| compound | symmetry | system | functional | remark | result |
|---|---|---|---|---|---|
| diamond cubic Si | Fd-3m | In on Si's site next to S on Si's site, net spin 0 μB at charge +1 and 1 μB at charge 0 | r2SCAN | such barriers missed their lab check, and real ones can be far lower | Marcus capture barrier (electron capture at charge +1) 0.08 eV; classical capture barrier from the configuration-coordinate curves (hole capture at charge 0) 1.74 eV; Marcus capture barrier (hole capture at charge 0) 2.06 eV |
| rutile titania | - | substitutional Ir on the Ti site, net spin 2 μB at charge +3 and 3 μB at charge +2 | HISS | the spin is unsure; the carrier changes its orbital on the way; depends on the cell's size; the host also self-traps holes; such barriers missed their lab check, and real ones can be far lower | Marcus capture barrier (hole capture at charge +2) 0.03 eV |